Formula & System & Method & Remark & Result \\
\hline
amorphous SiO2 of ordinary density, built by bond switching & reaction Si-O + HF → Si-F + H-O of one molecule with one Si-O bond, at one 1.62 Å bond picked as typical, with the attacked Si bonded to 4 O, and the leaving O to 2 Si at an angle of 157° to the bond & transition-state theory on r2SCAN+rVV10 & not checked against measurements; the glass is a bond-switching model; no tunnelling or back reaction & log10 of the prefactor in s⁻¹ (including the zero-point term, 900 °C) 12.0 \\
amorphous InGaZnO4 & reaction Ga-O + H2 → Ga-H + H-O of one molecule with one Ga-O bond, at one 2.01 Å bond picked as typical, with the attacked Ga bonded to 5 O, and the leaving O to 2 Ga and 2 Zn at angles of 89°, 106° and 126° to the bond & transition-state theory on r2SCAN+rVV10 & not checked against measurements; a learned potential made the glass; other bonds change too; reducing the cations instead may be far more favourable; no tunnelling or back reaction & log10 of the prefactor in s⁻¹ (including the zero-point term, 25 °C) 13.3; log10 of the prefactor in s⁻¹ (including the zero-point term, 400 °C) 13.1; log10 of the prefactor in s⁻¹ (including the zero-point term, 900 °C) 13.0 \\
CH$_2$-bridged OSG (SiCOH) with CH$_2$ at 25% of the bridging sites (modeled as Si$_{32}$C$_{16}$O$_{48}$H$_{32}$) & reaction Si-O + NH3 → Si-NH2 + H-O of one molecule with one Si-O bond, for one 1.62 Å Si–O bond chosen for its low-energy transition state, attacked Si coordinated by 4 O, leaving O by 2 Si, Si–O–Si angle 162° & transition-state theory on r2SCAN+rVV10 & not checked against measurements; the glass is a bond-switching model; no tunnelling or back reaction & log10 of the prefactor in s⁻¹ (including the zero-point term, 900 °C) 13.1 \\
hydrogenated amorphous SiCN with 39 atomic percent hydrogen (simulated as Si$_{36}$N$_{22}$C$_{28}$H$_{54}$) & reaction Si-N + H2S → Si-SH + H-N of one molecule with one Si-N bond, for one typical 1.73 Å bond joining the target Si (neighbors: 2 N, 2 C) to the leaving N (neighbors: 1 H, 2 Si, angles to this bond 121° and 123°) & transition-state theory on r2SCAN+rVV10 & not checked against measurements; the glass is a bond-switching model; the attacked bond doesn't fully break; no tunnelling or back reaction & log10 of the prefactor in s⁻¹ (including the zero-point term, 25 °C) 11.8; log10 of the rate constant in s⁻¹ (once the molecule is beside the bond, 400 °C) -1.5; log10 of the rate per bond in s⁻¹ (in equilibrium with the gas at 1 bar, 400 °C) -7.5; log10 of the prefactor in s⁻¹ (including the zero-point term, 400 °C) 12.2; log10 of the rate constant in s⁻¹ (once the molecule is beside the bond, 900 °C) 4.4; log10 of the rate per bond in s⁻¹ (in equilibrium with the gas at 1 bar, 900 °C) -2.1 \\
amorphous hydrogenated silicon nitride (SiN:H) with 20 atomic percent hydrogen (simulation cell Si$_{44}$N$_{62}$H$_{26}$) & reaction Si-N + CH3OH → Si-OCH3 + H-N of one molecule with one Si-N bond, attack at the Si of one SiN4 unit, on a typical 1.76 Å bond whose leaving N is linked to 1 H and 2 Si at 103° and 121° to it & transition-state theory on r2SCAN+rVV10 & not checked against measurements; the glass is a bond-switching model; other bonds change too; includes the molecule's move from another atom, where it may react more easily; the attacked bond doesn't fully break; no tunnelling or back reaction & log10 of the prefactor in s⁻¹ (including the zero-point term, 25 °C) 13.4; log10 of the rate constant in s⁻¹ (once the molecule is beside the bond, 400 °C) -0.1; log10 of the prefactor in s⁻¹ (including the zero-point term, 400 °C) 12.9; log10 of the rate constant in s⁻¹ (once the molecule is beside the bond, 900 °C) 5.3; log10 of the prefactor in s⁻¹ (including the zero-point term, 900 °C) 12.7 \\
organosilicate glass (SiCOH) with CH3/Si = 1 (Si$_{22}$C$_{22}$O$_{33}$H$_{66}$ model) & reaction Si-CH3 + H2O → Si-OH + CH4 of one molecule with one Si-CH3 bond, one site picked for a low-lying TS, d(Si–C) = 1.85 Å, attacked Si bound to 2 O + 2 C, leaving C to 3 H + 1 Si, ∠Si–C–X = 111°, 111°, 113° & transition-state theory on r2SCAN+rVV10 & not checked against measurements; the glass is a bond-switching model; no tunnelling or back reaction & log10 of the prefactor in s⁻¹ (including the zero-point term, 25 °C) 13.3; log10 of the rate constant in s⁻¹ (once the molecule is beside the bond, 400 °C) -3.3; log10 of the rate per bond in s⁻¹ (in equilibrium with the gas at 1 bar, 400 °C) -6.9; log10 of the prefactor in s⁻¹ (including the zero-point term, 400 °C) 12.2; log10 of the rate constant in s⁻¹ (once the molecule is beside the bond, 900 °C) 3.0; log10 of the rate per bond in s⁻¹ (in equilibrium with the gas at 1 bar, 900 °C) -1.7 \\
amorphous sp²-bonded BN & reaction B-N + H2 → B-H + H-N of one molecule with one B-N bond, at one 1.48 Å bond picked for a low transition state, with the attacked B bonded to 3 N, and the leaving N to 3 B at angles of 102° and 143° to the bond & transition-state theory on r2SCAN+rVV10 & not checked against measurements; the glass is a bond-switching model; the highest of 3 saddles; the H passes by way of another atom; no tunnelling or back reaction & log10 of the prefactor in s⁻¹ (including the zero-point term, 900 °C) 9.7 \\
amorphous carbon-doped silicon oxide (SiCOH) with a methyl/Si molar ratio of one third (represented by Si$_{30}$C$_{10}$O$_{55}$H$_{30}$) & reaction Si-O + H2 → Si-H + H-O of one molecule with one Si-O bond, at one 1.63 Å bond selected for a low product energy, attacked Si coordinated by 3 O and 1 C, leaving O by 2 Si, Si–O–Si angle 145° & transition-state theory on r2SCAN+rVV10 & not checked against measurements; the glass is a bond-switching model; no tunnelling or back reaction & log10 of the prefactor in s⁻¹ (including the zero-point term, 25 °C) 9.7; log10 of the rate constant in s⁻¹ (once the molecule is beside the bond, 400 °C) -9.9; log10 of the rate per bond in s⁻¹ (in equilibrium with the gas at 1 bar, 400 °C) -13.2; log10 of the prefactor in s⁻¹ (including the zero-point term, 400 °C) 9.7; log10 of the rate constant in s⁻¹ (once the molecule is beside the bond, 900 °C) -1.7; log10 of the rate per bond in s⁻¹ (in equilibrium with the gas at 1 bar, 900 °C) -4.8 \\
porous carbon-doped oxide (SiCOH) with a methyl-to-silicon ratio of 2:3 (Si$_{27}$C$_{18}$O$_{45}$H$_{54}$ supercell) & reaction Si-CH3 + H2 → Si-H + CH4 of one molecule with one Si-CH3 bond, one site picked for a low-lying TS, d(Si–C) = 1.84 Å, attacked Si bound to 3 O + 1 C, leaving C to 3 H + 1 Si, ∠Si–C–X = 109°, 111°, 112° & transition-state theory on r2SCAN+rVV10 & not checked against measurements; the glass is a bond-switching model; other bonds change too; no tunnelling or back reaction & log10 of the prefactor in s⁻¹ (including the zero-point term, 25 °C) 9.0; log10 of the rate constant in s⁻¹ (once the molecule is beside the bond, 400 °C) -13.1; log10 of the rate per bond in s⁻¹ (in equilibrium with the gas at 1 bar, 400 °C) -15.8; log10 of the prefactor in s⁻¹ (including the zero-point term, 400 °C) 9.1; log10 of the rate constant in s⁻¹ (once the molecule is beside the bond, 900 °C) -3.8; log10 of the rate per bond in s⁻¹ (in equilibrium with the gas at 1 bar, 900 °C) -6.3 \\
amorphous SiBCN with 8% H (modelled as Si28B24N54C8H10) & reaction B-N + H2O → B-OH + H-N of one molecule with one B-N bond, at one 1.49 Å bond picked as typical, with the attacked B bonded to 2 N and 1 C, and the leaving N to 1 B and 2 Si at angles of 104° and 129° to the bond & transition-state theory on r2SCAN+rVV10 & not checked against measurements; the glass is a bond-switching model; no tunnelling or back reaction & log10 of the prefactor in s⁻¹ (including the zero-point term, 25 °C) 13.2; log10 of the prefactor in s⁻¹ (including the zero-point term, 400 °C) 12.2; log10 of the prefactor in s⁻¹ (including the zero-point term, 900 °C) 11.9 \\
a-SiC:H with 42 at.% H (modeled as Si$_{40}$C$_{44}$H$_{60}$) & reaction Si-H + NH3 → Si-NH2 + H2 of one molecule with one Si-H bond, at one 1.48 Å bond picked as typical, with the attacked Si bonded to 1 H, 1 C and 2 Si, and the leaving H to 1 Si & transition-state theory on r2SCAN+rVV10 & not checked against measurements; the glass is a bond-switching model; a higher saddle may lie on the way; no tunnelling or back reaction & log10 of the prefactor in s⁻¹ (including the zero-point term, 900 °C) 11.6 \\
amorphous SiO$_2$ with one OH group per six Si atoms (Si$_{36}$O$_{75}$H$_6$ model) & reaction Si-O + H2 → Si-H + H-O of one molecule with one Si-O bond, for one representative 1.62 Å Si–O bond, attacked Si coordinated by 4 O, leaving O by 2 Si, Si–O–Si angle 131° & transition-state theory on r2SCAN+rVV10 & not checked against measurements; the glass is a bond-switching model; no tunnelling or back reaction & log10 of the prefactor in s⁻¹ (including the zero-point term, 25 °C) 12.7; log10 of the rate constant in s⁻¹ (once the molecule is beside the bond, 400 °C) -4.0; log10 of the rate per bond in s⁻¹ (in equilibrium with the gas at 1 bar, 400 °C) -13.8; log10 of the prefactor in s⁻¹ (including the zero-point term, 400 °C) 12.4; log10 of the rate constant in s⁻¹ (once the molecule is beside the bond, 900 °C) 2.8; log10 of the rate per bond in s⁻¹ (in equilibrium with the gas at 1 bar, 900 °C) -5.2 \\
amorphous Si$_2$N$_2$O network & reaction Si-O + HCl → Si-Cl + H-O of one molecule with one Si-O bond, at a typical Si–O–Si linkage of 145°, breaking bond 1.6 Å, target Si bonded to 3 O and 1 N, leaving O to 2 Si & transition-state theory on r2SCAN+rVV10 & not checked against measurements; a learned potential made the glass; other bonds change too; the attacked bond doesn't fully break; no tunnelling or back reaction & log10 of the prefactor in s⁻¹ (including the zero-point term, 25 °C) 12.1; log10 of the rate constant in s⁻¹ (once the molecule is beside the bond, 400 °C) 3.4; log10 of the rate per bond in s⁻¹ (in equilibrium with the gas at 1 bar, 400 °C) -20.3; log10 of the prefactor in s⁻¹ (including the zero-point term, 400 °C) 12.7; log10 of the rate constant in s⁻¹ (once the molecule is beside the bond, 900 °C) 7.6; log10 of the rate per bond in s⁻¹ (in equilibrium with the gas at 1 bar, 900 °C) -9.4 \\
borophosphosilicate glass with three B and two P to 14 Si (modelled as Si28B6P4O75) & reaction Si-O + H2 → Si-H + H-O of one molecule with one Si-O bond, at one 1.61 Å bond picked as typical, with the attacked Si bonded to 4 O, and the leaving O to 2 Si at an angle of 137° to the bond & transition-state theory on r2SCAN+rVV10 & not checked against measurements; the glass is a bond-switching model; no tunnelling or back reaction & log10 of the prefactor in s⁻¹ (including the zero-point term, 25 °C) 11.6; log10 of the rate constant in s⁻¹ (once the molecule is beside the bond, 400 °C) -8.6; log10 of the rate per bond in s⁻¹ (in equilibrium with the gas at 1 bar, 400 °C) -14.2; log10 of the prefactor in s⁻¹ (including the zero-point term, 400 °C) 11.6; log10 of the rate constant in s⁻¹ (once the molecule is beside the bond, 900 °C) -0.1; log10 of the rate per bond in s⁻¹ (in equilibrium with the gas at 1 bar, 900 °C) -5.3 \\
amorphous GeO$_2$ network & reaction Ge-O + H2 → Ge-H + H-O of one molecule with one Ge-O bond, for one representative 1.74 Å Ge–O bond, attacked Ge coordinated by 4 O, leaving O by 2 Ge, Ge–O–Ge angle 126° & transition-state theory on r2SCAN+rVV10 & not checked against measurements; a learned potential made the glass; reducing the cations instead may be far more favourable; no tunnelling or back reaction & log10 of the prefactor in s⁻¹ (including the zero-point term, 900 °C) 10.9 \\
Si$_{32}$P$_4$O$_{74}$ supercell representing PSG with Si/P = 8 & reaction P-O + HF → P-F + H-O of one molecule with one P-O bond, P–O scission at a site chosen as representative, 1.57 Å bond, target P bound to 4 O, leaving-group O shared by 1 P and 1 Si with a bridging angle of 132° & transition-state theory on r2SCAN+rVV10 & not checked against measurements; the glass is a bond-switching model; other bonds change too; the highest of 2 saddles; the H passes by way of another atom; a higher saddle may lie on the way; no tunnelling or back reaction & log10 of the prefactor in s⁻¹ (including the zero-point term, 900 °C) 12.9 \\